Calculated properties

Task: estimate the r2SCAN+rVV10 result for w-AlN:Lu with Lu at 41.7% of cation sites (zero stress, one Al₂₈Lu₂₀N₄₈ SQS supercell, coherent switching path through the planar layered-hexagonal structure) (remark: not checked against measurements).
Answer: ΔEsw (switching barrier) 128.1 meV per formula unit, total energy change on polarization reversal with the dopant configuration frozen -5.7 meV per formula unit and spontaneous polarisation along c, taken as half the switched charge 103.0 μC/cm2

Task: estimate the HSE06 result for Mn on Zr's site in monoclinic ZrO2 in P21/c (in its lowest form at each charge) (remark: the supercell may bias an open shell's anisotropy; not checked against measurements).
Answer: gradient of formation energy against tensile biaxial strain, (001) plane, charge -1, p-type limit (EF at VBM) 8 meV/% and dE_f/dε (uniaxial stress ∥ [100], tensile ε > 0, q = -1, EF = E_VBM) -33 meV/%

Q: What does a mean-field microkinetic model on optB88-vdW//rev-vdW-DF2 (worse than guessing on published processes) give for the thermal ALD cycle MoOCl₃ / purge / CH₃CH(CH₃)OH / purge for Mo on Mo(110) (doses: 10 Pa for 2 s then 100 Pa for 10 s, with 5 s purges) (remark: this model missed its lab check; saturation is unsure, as dense layers rebuild the surface; no growth of Mo; that may be false, as this functional puts deposition too far uphill; the outcome rests on a by-product's vapour pressure, which is very unsure)?
A: The net Mo growth per cycle at 100 °C is 0.00 atoms/nm².

Task: estimate the r2SCAN+rVV10 result for W(110) slab, initially bare, with Cl surface coverage of 3.5 atoms per square nanometre (simulation cell with a 0.85 nm² cross-section parallel to the surface) (remark: from a provisional projection).
Answer: mean ICOHP for Cl-W pairs where the added Cl binds to 3 W -2.22 eV and mean chlorine–tungsten bond order (ICOBI) for added chlorine bound to 3 W 0.31

Q: What does r2SCAN+rVV10 give for one H2O molecule on free-standing monolayer h-BN with a four-atom hole (one N and its three neighbours) whose 6 rim atoms are replaced by O (at the transition state for passing through)?
A: The longest O-H bond length in the molecule is 0.960 Å, the in-plane dilation Δr of the opening, as the mean displacement of the closest atoms away from the guest is 0.04 Å, the maximum atomic displacement in the sheet is 0.27 Å, the E_def(sheet) is 0.11 eV and the net spin magnetic moment μs is 0.00 μB.

Q: What does HSE06 give for DB_N (back bonds to two Si) near the Si(110)/SiO₂ interface (nitrided SiO₂) (0.3 Å into the amorphous SiO2 from interface 2, total charge 0, reaction: N-H → bare N + H in a nearby bond) (remark: one path at one site in one model; not checked against measurements)?
A: The Ea,fwd is 3.18 eV, the reverse reaction barrier is 1.02 eV and the energy change of the reaction (products minus reactants) is 2.16 eV.

Task: estimate the r2SCAN+rVV10 with PBEsol's Born charges and ε∞ result for TiO₂:Sr,Ta (rutile, 1 Sr_Ti + 2 Ta_Ti in 8 f.u.) (Cm symmetry, lowest in energy of the configurations tested, zero-stress cell, axes as in ideal rutile (a ≤ b), single domain at constant strain and 0 K) (remark: this method missed its lab check; the cell is polar, so this may be a frozen ferroelectric's response; undoped rutile TiO2 comes out much too soft).
Answer: mean static dielectric constant ε0 38.8, total (electronic + ionic) dielectric constant along a 37.9, static κ along the b axis 37.9 and static dielectric tensor component εcc 40.7

Q: What does ωB97M-V/SMD//B3LYP-D4 give for the aqueous cleavage of the Ga-O bond of Ga(OH)2(H2O)-OSn(OH)3 (a cluster model of an oxide of In, Ga, Zn or Sn, such as IGZO or ITO) by F⁻ (3 additional explicit water molecules, 1 M etchant, pathway in which the metal first binds the incoming group) (remark: this method missed its lab check; includes the metal's uptake of water; the metal may hold too few waters; forms with a further bridge, which can be much lower, were left out)?
A: The electronic complexation energy (reactant complex minus separated reactants) is -149.8 kJ mol⁻¹, the electronic energy change from the isolated reactants to the first TS (gallium–fluorine bond formation and hydrogen transfer) is -138.5 kJ mol⁻¹, the electronic energy change from separated reactants to the intermediate in which the metal has gained a ligand other than water and the bond is still intact is -177.0 kJ mol⁻¹, the ΔE(TS2, Ga–O cleavage) relative to separated reactants is -142.2 kJ mol⁻¹ and the electronic energy ΔE of the product complex referenced to the free reactants is -149.7 kJ mol⁻¹.

Q: What does r2SCAN-D4//ωB97X-D3(BJ) give for the gas-phase electron-impact dissociative ionization e + ICl₃ → ICl₂⁺ + Cl + 2e (remark: not checked against measurements)?
A: The 0 K thermochemical threshold energy is 10.78 eV.

Q: What does HSE06 on HSE06+D3(BJ) geometries give for an O atom (bonded to 3 Al at 1.82 to 1.88 Å; 6.5 Å into the amorphous Al2O3 from the interface) in a stack of a-Al₂O₃ on monolayer MoS₂ (remark: one small model of the interface)?
A: The IAO partial charge on O in the ground state is -0.89 e.

Task: estimate the HSE06 result for phosphorus on the germanium site (P_Ge) in cristobalite-like GeSe₂ in #122 (remark: the host's gap may be too narrow; this method missed its lab check).
Answer: trap level Et − Ev (+/-) 1.62 eV and trap depth Ec − Et (+/-) 0.85 eV

Q: What does RPBE on rescaled r2SCAN geometries give for a substrate-free layer, 0.84 nm thick, parallel to the (111) plane of cubic PtAl in #198 (thickness: 12 atomic layers, surfaces: nonequivalent, top termination: Pt, cut 0.87 Å above the next Al layer)?
A: The electronic density of states at the Fermi energy, N(EF) is 0.424 states/(eV atom).

Task: estimate the ωB97M-V//ωB97X-D3(BJ) result for the gas-phase dissociative ionization e⁻ + SnCl4(thf) → SnCl4⁺ + THF + 2 e⁻ (thf: tetrahydrofuran) (remark: not checked against measurements).
Answer: 0 K thermochemical threshold energy 11.85 eV

Q: What does optB88-vdW//rev-vdW-DF2 give for AlH2(hfac) adsorbed on Al-terminated θ-CuAl2(001) (hfac: hexafluoroacetylacetonate) (remark: the same calculation in rev-vdW-DF2 missed its lab check)?
A: The adsorption energy E_ads (negative = bound) is -2.96 eV and the formation energy E_f with respect to solid aluminum and gaseous H₂O, CH₄, HF and H₂ is 5.36 eV.

Q: What does PBE0-D3(BJ)//ωB97X-D3(BJ) give for the gas-phase dissociative electron attachment e⁻ + Ta(NtBu)(NEtMe) → Ta(NtBu) + NEtMe⁻ (remark: not checked against measurements)?
A: The 0 K thermochemical threshold energy is 3.19 eV.

Q: What does RPBE//rev-vdW-DF2 give for the elementary step SiCl₃CH₃* + * → SiCl₂CH₃* + Cl* on Ir(111) (remark: not checked against measurements)?
A: The reaction energy relative to isolated adsorbed species, without coadsorbate interactions is -0.78 eV.

Q: What does optB88-vdW//rev-vdW-DF2 give for RuH₂(PF₃)₃(ads) on CO-precovered Ru(0001) with a CO areal density of 5.7 × 10^14 cm⁻² (1.59 nm² of surface per periodic cell) (remark: the same calculation in rev-vdW-DF2 missed its lab check on clean surfaces)?
A: The ΔEf [Ru(s), HF(g), PH₃(g), H₂(g) reference] is -8.53 eV.

Task: estimate the r2SCAN+rVV10 result for wurtzite AlN co-doped with Ca (8.33% of cation sites) and Zr (8.33% of cation sites) ((0001) layer biaxially strained by -1%, one Al₄₀Ca₄Zr₄N₄₈ quasirandom cell, no configurational averaging).
Answer: (Z*11 + Z*22)/2 of N, mean, with axis 3 along c -2.65 e and average Born effective charge of N along the c axis -2.80 e

Task: estimate the HSE06 result for Hf on In's site next to a vacancy of O in InGaZnO4 in P2/m (with its cations ordered, on the In site with 6 O neighbours at a mean 2.19 Å and the O site with 3 In + 1 Zn neighbours at a mean 2.12 Å, net spin 1 μB at charge +2 and 0 μB at charge +1, in a metastable form at charge +2) (remark: one charge is never the lowest (negative U); the pair isn't bound at some charges; such energies were too low in their lab check).
Answer: vertical optical ionization energy, electron to the conduction band, initial charge state +1 2.08 eV and vertical emission energy for radiative hole capture at charge state +1 0.94 eV

Task: estimate the r2SCAN with a full core hole result for an O atom (neighbours Zn at 1.96 Å (which has 4 O), Zn at 2.06 Å (5 O), In at 2.08 Å (5 O), Zn at 2.14 Å (4 O)) in a-InGaZnO (In:Ga:Zn = 3:1:1) (defect-free, melt-quenched sample 4, broadened by 1 eV, energy scale aligned to the experimental peak of ZnO) (remark: such values missed their lab check; a learned potential made the glass).
Answer: leading-edge position of the O K-edge XAS at σ_abs = 0.25 Mb 531.27 eV, absorption-weighted mean photon energy ⟨E⟩ at the O K edge from 528 to 548 eV 538.52 eV, O K-edge NEXAFS peak position (1st of 4) 534.2 eV, O K-edge absorption peak energy (2nd of 4 peaks) 538.6 eV, position of the 3rd of 4 oxygen K-edge X-ray absorption peaks 540.8 eV and photon energy of the 4th of 4 absorption maxima at the oxygen K edge 544.9 eV

Task: estimate the optB88-vdW//rev-vdW-DF2 result for the elementary step CH₃C(CH₃)NC(CH₃)(O)O* + * → CH₃C(CH₃)NC(CH₃)O* + O* on Cu(111) (remark: the same calculation in rev-vdW-DF2 missed its lab check).
Answer: ETS − EIS, with the adsorbed reactant as initial state 0.26 eV

Q: What does r²SCAN give for oxygen vacancy in amorphous mixed In–Zn oxide, metal ratio In:Zn = 1:1 (S6 (162-atom structural model)) (remark: a learned potential made the glass; not checked against measurements)?
A: The percolation barrier for migration, referenced to the deepest site, charge +2 is 1.16 eV.

Task: estimate the r2SCAN+rVV10//rev-vdW-DF2 result for CCCHCC* dissociation to CCCCC* + H* on the CoAl(110) surface exposing both Al and Co (remark: not checked against measurements; the slab's lower magnetic state isn't used).
Answer: reaction energy relative to isolated adsorbed species, without coadsorbate interactions 0.72 eV

Task: estimate the scalar-relativistic ωB97M-V result for a pair of neutral Ga and Hg atoms in vacuum (lowest-lying state found, measured from the free-atom dissociation limit) (remark: not checked against measurements).
Answer: interaction potential at an internuclear distance of 0.35 Å 8594.5 eV, interaction potential at an internuclear distance of 0.4 Å 5894.9 eV, interaction potential at an internuclear distance of 0.45 Å 4168.5 eV, interaction potential at an internuclear distance of 0.5 Å 2990.0 eV, interaction potential at an internuclear distance of 0.6 Å 1572.2 eV and interaction potential at an internuclear distance of 0.7 Å 881.0 eV